hydroxylated hexagonal La2O3(0001), with 10.0 OH per nm², surface O atom (bonded to 2 La, and to Ta of the adsorbate; 0.2 Å below the adsorbate-free surface's top heavy atom) beside the adsorbed product of the step O-Ta(NtBu)(NEt2)2* + H2O → O-Ta(NtBu)(NEt2)(OH)* + HNEt2 (earlier: Ta(NtBu)(NEt2)3 binds at O-H and loses NEt2 as HNEt2), coverage 0.83 per nm² | r²SCAN on r²SCAN+rVV10 geometries (remark: one of several forms of this termination; the surface is metastable, as it has a lower form; the product may have lower forms) | Bader atomic charge q(O) in the electronic ground state -1.26 e
rhombohedral LaAlO3 (space group R-3c), Mg on Al's site next to interstitial H, charge -2 | r2SCAN | average net Bader charge of 2 oxygen atoms at a distance of 3.2 Å from the defect centre -1.55 e | average net Bader charge of 2 lanthanum atoms at a distance of 3.5 Å from the defect centre 2.12 e | Bader charge on a single O atom at 3.5 Å from the defect centre -1.56 e | Bader charge on a single Al atom at 4.2 Å from the defect centre 2.51 e
monoclinic HfO2 (space group P21/c), Sc on Hf's site next to Ti on Hf's site, charge -1 | r2SCAN | Bader charge on a single O atom at 0.6 Å from the defect centre -1.20 e | Bader charge on a single O atom at 2.3 Å from the defect centre -1.25 e | partial charge q from Bader analysis of one O atom 2.4 Å away from the defect center, the lower in signed value of 2 types there -1.35 e | net Bader charge of one oxygen atom located 2.4 Å from the center of the defect, for the higher-valued of 2 kinds of site there -1.24 e | Bader charge on a single O atom at 2.8 Å from the defect centre -1.29 e | partial charge q from Bader analysis of one O atom 2.9 Å away from the defect center, the lower in signed value of 2 types there -1.35 e
alpha-Al$_{2}$O$_{3}$, ($\mathrm{Ga_{Al}}$–$\mathrm{v_{O}}$) defect complex, charge state -2 | r2SCAN | average net Bader charge of 2 oxygen atoms at a distance of 2.0 Å from the defect centre -1.61 e | Bader charge on a single O atom at 2.2 Å from the defect centre -1.64 e | Bader charge on a single O atom at 2.5 Å from the defect centre -1.66 e | Bader charge on a single Al atom at 2.5 Å from the defect centre 2.41 e | Bader charge on a single O atom at 2.6 Å from the defect centre -1.65 e | partial charge q from Bader analysis of one Al atom 2.8 Å away from the defect center, the lower in signed value of 2 types there 2.31 e
bare Cu(111), O atom (bonded to C and Si; one of 3 alike) of intact adsorbed (3-aminopropyl)triethoxysilane, coverage 0.67 per nm² | r²SCAN on r²SCAN+rVV10 geometries (remark: the hole is probably overscreened in this small cell) | QTAIM charge of O in the presence of the core hole, including the hole's charge -0.80 e | adsorbate Bader electron gain in the core-hole state (overstates charge transfer) 0.28
Si2N2O (space group Cmc21), N on O's site next to N on O's site, charge +2, atom: O with 2 Si at 1.63 Å, 3.3 Å from the defect | r2SCAN | ground-state q$_{Bader}$(O) -1.63 e | defect-induced change in the Bader charge on oxygen 0.01 e
bare, unpassivated (111) Cu$_{2}$O, surface O atom (bonded to 2 Cu, and to Si of the adsorbate; level with the adsorbate-free surface's top heavy atom) beside reacted SiH2(NEt2)2 (split into C8H21N2Si (on Cu and O) and H (on Cu)), adsorbed at a surface density of 0.81 × 10¹⁴ per cm² | r²SCAN on r²SCAN+rVV10 geometries (remark: another termination may be more stable; the surface is metastable, as it has a lower form; includes a rearrangement of the slab; other products may be lower) | Bader atomic charge q(O) in the electronic ground state -1.43 e | QTAIM charge of O in the presence of the core hole, including the hole's charge -0.88 e
rutile SnO$_{2}$(110) hydroxylated to 4.7 terminal OH and 4.7 bridging OH per nm², surface O atom (bonded to Sn, and to Si of the adsorbate; accepting an H bond from O; level with the adsorbate-free surface's top heavy atom) beside the adsorbed product of the step O-H* + SiH3(NiPr2) → O-SiH3* + HNiPr2, adsorbed at a surface density of 0.78 × 10¹⁴ per cm² | r²SCAN on r²SCAN+rVV10 geometries (remark: the product may have lower forms) | Bader atomic charge q(O) in the electronic ground state -1.49 e | QTAIM charge of O in the presence of the core hole, including the hole's charge -0.87 e
adsorbate-free In$_{2}$O$_{3}$(111) in the bixbyite structure, surface O atom (bonded to 3 In, and to C of the adsorbate; 0.1 Å above the adsorbate-free surface's top heavy atom) beside intact adsorbed acetic acid, adsorbed at a surface density of 0.56 × 10¹⁴ per cm² | r²SCAN on r²SCAN+rVV10 geometries (remark: at best metastable, as a reacted form is lower) | Bader atomic charge q(O) in the electronic ground state -1.20 e | QTAIM charge of O in the presence of the core hole, including the hole's charge -0.75 e
monoclinic Ga$_{2}$O$_{3}$, ($\mathrm{In_{Ga}}$–$\mathrm{In_{Ga}}$) defect complex, charge 0, on the Ga site with 6 O at 1.94 to 2.07 Å, atom: O with 2 Ga at 1.86 to 2.06 Å and 2 In at 2.16 to 2.20 Å, 2.2 Å from the defect | r2SCAN | ground-state q$_{Bader}$(O) -1.31 e | defect-induced change in the Bader charge on oxygen 0.00 e
hydroxylated wurtzite ZnO(0001), with 5.6 bridging OH per nm², surface O atom (bonded to H and Zn, and to Ga of the adsorbate; 0.4 Å above the adsorbate-free surface's top heavy atom) beside the adsorbed product of the step O-H* + O-GaMe2* → (O)2GaMe* + CH4 (earlier: GaMe3 binds at O-H and loses Me as CH4), coverage 0.92 per nm² | r²SCAN on r²SCAN+rVV10 geometries (remark: the slab has an unscreened polarization field; the product may have lower forms) | Bader atomic charge q(O) in the electronic ground state -1.30 e | QTAIM charge of O in the presence of the core hole, including the hole's charge -0.82 e
rutile GeO$_{2}$, $\mathrm{Rh_{Ge}}$, charge -1, atom: O with 2 Ge at 1.84 to 1.85 Å and 1 Rh at 1.99 Å, 2.0 Å from the defect | r2SCAN | ground-state q$_{Bader}$(O) -1.21 e | defect-induced change in the Bader charge on oxygen 0.08 e
Ir(111)-(2×2)-O (θ = 1/4, fcc sites), surface O atom (bonded to C of the adsorbate; 2.3 Å above the adsorbate-free surface's top heavy atom) beside reacted Cr(CO)6 (split into C4CrO4 (on Ir), CO2 (with O from the slab, with no bond to the surface) and CO (on Ir)), adsorbed at a surface density of 0.98 × 10¹⁴ per cm² | r²SCAN on r²SCAN+rVV10 geometries (remark: other products may be lower) | Bader atomic charge q(O) in the electronic ground state -1.11 e | QTAIM charge of O in the presence of the core hole, including the hole's charge -0.64 e
α-cristobalite SiO$_{2}$(101) surface with 2.4 OSi(CH3)3 and 2.4 OH groups per nm², O atom (in a molecule with no bond to the surface; bonded to C; accepting an H bond from O) of intact adsorbed CF3COOH, adsorbed at a surface density of 0.61 × 10¹⁴ per cm² | r²SCAN on r²SCAN+rVV10 geometries (remark: one of several forms of this termination; at best metastable, as a reacted form is lower) | Bader atomic charge q(O) in the electronic ground state -1.19 e | QTAIM charge of O in the presence of the core hole, including the hole's charge -0.67 e | adsorbate Bader electron gain in the core-hole state (overstates charge transfer) 0.09
cubic Y$_{2}$O$_{3}$ (space group Ia-3), ($\mathrm{Zr_{Y}}$–$\mathrm{v_{O}}$) defect complex, charge -1, on the Y site with 6 O at 2.25 to 2.33 Å, atom: O with 3 Y at 2.25 to 2.28 Å and 1 Zr at 2.39 Å, 2.4 Å from the defect | r2SCAN (remark: the ground state's spin is unsure; the vacancy's electrons may be shared out unevenly) | ground-state q$_{Bader}$(O) -1.48 e | defect-induced change in the Bader charge on oxygen -0.01 e
bixbyite Sc$_{2}$O$_{3}$, ($\mathrm{Zr_{Sc}}$–$\mathrm{Zr_{Sc}}$) defect complex, q = -2, 6-fold coordinated Sc site, host Sc–O bond lengths 2.08–2.16 Å | r2SCAN | Bader charge on a single O atom at 3.8 Å from the defect centre -1.39 e | Bader charge on a single O atom at 4.1 Å from the defect centre -1.37 e | Bader charge on a single Sc atom at 4.4 Å from the defect centre 2.06 e | Bader charge on a single Sc atom at 4.5 Å from the defect centre 2.06 e | Bader charge on a single O atom at 5.1 Å from the defect centre -1.38 e
TiN(111) with a full NH adlayer extending the nitrogen sublattice, O atom (in CO2; bonded to C; accepting 2 H bonds from N) of reacted CO2 (turned into CHNO2 (with NH from the slab, on Ti)), adsorbed at a surface density of 1.08 × 10¹⁴ per cm² | r²SCAN on r²SCAN+rVV10 geometries (remark: an idealized termination; other products may be lower) | Bader atomic charge q(O) in the electronic ground state -1.25 e | QTAIM charge of O in the presence of the core hole, including the hole's charge -0.73 e | adsorbate Bader electron gain in the core-hole state (overstates charge transfer) 0.52
m-ZrO$_{2}$, ($\mathrm{Ca_{Zr}}$–$\mathrm{Hf_{Zr}}$) defect complex, charge state -2 | r2SCAN | average net Bader charge of 2 oxygen atoms at a distance of 3.0 Å from the defect centre -1.36 e | Bader charge on a single Zr atom at 3.1 Å from the defect centre 2.63 e | Bader charge on a single O atom at 3.4 Å from the defect centre -1.28 e | Bader charge on a single O atom at 3.9 Å from the defect centre -1.31 e | Bader charge on a single O atom at 4.0 Å from the defect centre -1.36 e | partial charge q from Bader analysis of one O atom 4.1 Å away from the defect center, the lower in signed value of 2 types there -1.36 e
HfZrO$_{4}$ (space group Pc), ($\mathrm{F_{O}}$–$\mathrm{La_{Hf}}$) defect complex, polar orthorhombic polymorph, (001) planes occupied alternately by hafnium and zirconium, defect of net charge 0 at the oxygen position 2.04 to 2.13 Å from 2 Hf and 2.17 Å from 1 Zr | r2SCAN | Bader charge on a single O atom at 2.2 Å from the defect centre -1.35 e | Bader charge on a single O atom at 2.3 Å from the defect centre -1.31 e | Bader charge on a single O atom at 2.5 Å from the defect centre -1.31 e | Bader charge on a single O atom at 2.7 Å from the defect centre -1.33 e | Bader charge on a single Zr atom at 2.8 Å from the defect centre 2.67 e | Bader charge on a single O atom at 2.9 Å from the defect centre -1.33 e
Ta(110) (clean surface), O atom (bonded to 3 Ta of the surface) of reacted OH (split into O (on Ta) and H (on Ta)), adsorbed at a surface density of 0.81 × 10¹⁴ per cm² | r²SCAN on r²SCAN+rVV10 geometries (remark: other products may be lower) | Bader atomic charge q(O) in the electronic ground state -1.23 e | QTAIM charge of O in the presence of the core hole, including the hole's charge -0.81 e | adsorbate Bader electron gain in the core-hole state (overstates charge transfer) 0.57
amorphous InGaZnO$_{4}$ with 6.9 OH groups/nm², surface O atom (bonded to Ga, and to Si of the adsorbate; 0.9 Å below the adsorbate-free surface's top heavy atom) beside the adsorbed product of the step O-Si(OEt)3* + H2O → O-Si(OH)(OEt)2* + EtOH (earlier: Si(OEt)4 binds at O-H and loses OEt as EtOH), adsorbed at a surface density of 0.86 × 10¹⁴ per cm² | r²SCAN on r²SCAN+rVV10 geometries (remark: one small patch, and a learned potential made the glass; the surface is metastable, as it has a lower form; the product may have lower forms) | Bader atomic charge q(O) in the electronic ground state -1.49 e | QTAIM charge of O in the presence of the core hole, including the hole's charge -0.85 e
antiferrodistortive SrTiO$_{3}$, ($\mathrm{Sc_{Ti}}$–$\mathrm{Sc_{Ti}}$) defect complex, charge state 0 | r2SCAN | Bader charge on a single O atom at 0.5 Å from the defect centre -1.40 e | Bader charge on a single O atom at 2.6 Å from the defect centre -1.33 e | Bader charge on a single O atom at 2.7 Å from the defect centre -1.32 e | average net Bader charge of 2 oxygen atoms at a distance of 2.8 Å from the defect centre -1.33 e | Bader charge on a single Sr atom at 2.8 Å from the defect centre 1.61 e | average net Bader charge of 2 oxygen atoms at a distance of 2.9 Å from the defect centre -1.33 e
(0001) face of beta-Si$_{3}$N$_{4}$ bearing 6.0 OH and 6.0 NH species per square nanometre, surface O atom (bonded to H and Si, and to Al of the adsorbate; donating an H bond to N; 0.1 Å below the adsorbate-free surface's top heavy atom) beside intact adsorbed AlEt3, adsorbed at a surface density of 0.67 × 10¹⁴ per cm² | r²SCAN on r²SCAN+rVV10 geometries (remark: the surface is metastable, as it has a lower form) | Bader atomic charge q(O) in the electronic ground state -1.56 e | QTAIM charge of O in the presence of the core hole, including the hole's charge -0.94 e
TiN(001)/amorphous Al$_{2}$O$_{3}$/TiN(001), O atom (bonded to 3 Al at 1.77 to 1.88 Å; 2.4 Å from the defect's centre; 3.7 Å into the amorphous Al2O3 from the electrode's outer plane) at an O vacancy (2.2 Å into the amorphous Al2O3 from the electrode's outer plane) in a stack | r2SCAN (remark: one small model of the interface; the stack has a lower, rebuilt form) | net atomic charge of O from Bader analysis of the ground state -1.77 e | electron gain on the core-hole atom in bands within about 1 eV of the Fermi level 0.00